When Ga substituting for one Ir atom at a depth of 0.8 Å in Si-terminated IrSi(011) (indexed with b < a < c, Ga off-site after relaxation) is calculated with rev-vdW-DF2, the height h of Ga above the top atoms of the bare surface is 0.51 Å, the Ga off-centering distance is 1.51 Å, the nearest Ga–Ir separation is 2.56 Å, the nearest Ga–Si separation is 2.71 Å, the Ga Bader charge is 0.39 e and the maximum displacement of the host atoms is 0.23 Å.
We ran rev-vdW-DF2 on Al/Sc-terminated Al3Sc(111) with one Sc atom 2.6 Å below the surface replaced by Ga and found that its height h of Ga above the top atoms of the bare surface is -2.35 Å, its Ga off-centering distance is 0.23 Å, its nearest Ga–Al separation is 2.85 Å, its Ga Bader charge is -0.48 e and its maximum displacement of the host atoms is 0.06 Å.
We ran rev-vdW-DF2 on Ga in place of one Si atom 0.6 Å below the Ni-terminated δ-Ni2Si(100) surface (axes b < a < c) and found that its height h of Ga above the top atoms of the bare surface is -0.36 Å, its Ga off-centering distance is 0.26 Å, its nearest Ga–Ni separation is 2.34 Å, its Ga Bader charge is 0.30 e and its maximum displacement of the host atoms is 0.11 Å.
We ran rev-vdW-DF2 on a ferromagnetic Ni(111) slab with one Ga-for-Ni substitution 2.0 Å below the surface and found that its height h of Ga above the top atoms of the bare surface is -1.97 Å, its Ga off-centering distance is 0.02 Å, its nearest Ga–Ni separation is 2.48 Å, its Ga Bader charge is 0.47 e, its change in the slab's magnetic moment is -2.4 μB and its maximum displacement of the host atoms is 0.05 Å.
When Nb(110) with one Nb atom 2.2 Å below the surface replaced by Ga is calculated with rev-vdW-DF2, the height h of Ga above the top atoms of the bare surface is -2.30 Å, the Ga off-centering distance is 0.05 Å, the nearest Ga–Nb separation is 2.83 Å, the Ga Bader charge is -0.59 e and the maximum displacement of the host atoms is 0.10 Å.
When Ga in place of one Al atom 4.7 Å below the Al-terminated θ-CuAl2(001) surface is calculated with rev-vdW-DF2, the height h of Ga above the top atoms of the bare surface is -4.70 Å, the Ga off-centering distance is 0.02 Å, the nearest Ga–Cu separation is 2.59 Å, the nearest Ga–Al separation is 2.67 Å, the Ga Bader charge is -0.25 e and the maximum displacement of the host atoms is 0.05 Å.
When Ga in place of one Pd atom 2.3 Å below the Pd(111) surface is calculated with rev-vdW-DF2, the height h of Ga above the top atoms of the bare surface is -2.20 Å, the Ga off-centering distance is 0.06 Å, the nearest Ga–Pd separation is 2.68 Å, the Ga Bader charge is 0.74 e and the maximum displacement of the host atoms is 0.04 Å.
We ran rev-vdW-DF2 on Ga substituting for one Ti atom at a depth of 4.0 Å in Al-terminated Al3Ti(110) and found that its height h of Ga above the top atoms of the bare surface is -3.51 Å, its Ga off-centering distance is 0.51 Å, its nearest Ga–Al separation is 2.76 Å, its Ga Bader charge is -0.74 e and its maximum displacement of the host atoms is 0.44 Å.
When Ga-substituted Pt(111) (one host atom replaced in the top layer) is calculated with rev-vdW-DF2, the height h of Ga above the top atoms of the bare surface is 0.00 Å, the Ga off-centering distance is 0.01 Å, the nearest Ga–Pt separation is 2.78 Å, the Ga Bader charge is 0.76 e and the maximum displacement of the host atoms is 0.04 Å.
We ran rev-vdW-DF2 on Ga substituting for one Mo atom at a depth of 1.5 Å in Si-terminated Mo3Si(110) (gallium relaxes away from the ideal site) and found that its height h of Ga above the top atoms of the bare surface is -0.32 Å, its Ga off-centering distance is 1.21 Å, its nearest Ga–Si separation is 2.39 Å, its nearest Ga–Mo separation is 2.64 Å, its Ga Bader charge is -0.05 e and its maximum displacement of the host atoms is 0.19 Å.
We ran rev-vdW-DF2 on Ga in place of one Rh atom 0.8 Å below the Si-terminated MnP-type RhSi(011) surface (axes b < a < c) and found that its height h of Ga above the top atoms of the bare surface is -0.59 Å, its Ga off-centering distance is 0.31 Å, its nearest Ga–Si separation is 2.49 Å, its nearest Ga–Rh separation is 2.71 Å, its Ga Bader charge is 0.32 e and its maximum displacement of the host atoms is 0.37 Å.
We ran rev-vdW-DF2 on Ga substituting for one Pt atom at a depth of 1.0 Å in Si-terminated PtSi(011) (indexed with b < a < c, Ga off-site after relaxation) and found that its height h of Ga above the top atoms of the bare surface is 0.11 Å, its Ga off-centering distance is 1.25 Å, its nearest Ga–Si separation is 2.63 Å, its nearest Ga–Pt separation is 2.64 Å, its Ga Bader charge is 0.44 e and its maximum displacement of the host atoms is 0.39 Å.